Th2Pt4BeSi3 [P-4m2] by r²SCAN -> ε″ (interband, 0.5 eV) 62, ε″ (interband, 0.75 eV) 32, ε″ (interband, 1 eV) 24, ε″ (interband, 1.25 eV) 21, ε″ (interband, 1.5 eV) 19, ε″ (interband, 2 eV) 13
tetragonal Cu₇Ag [P4/mmm, no. 123] by r²SCAN -> ε″ (interband, 3 eV) 6.4, ε″ (interband, 5 eV) 6.3
Cu18Ga [R-3] by r²SCAN -> ε″ (interband, 3 eV) 6.7, ε″ (interband, 5 eV) 6.5
rhombohedral titanium diselenide (TiSe₂) [R3̄m, no. 166] by r²SCAN+rVV10 -> ε″ (interband, 0.5 eV) 2.7, ε″ (interband, 0.75 eV) 10, ε″ (interband, 1 eV) 12, ε″ (interband, 1.25 eV) 12, ε″ (interband, 1.5 eV) 31, ε″ (interband, 2 eV) 6.8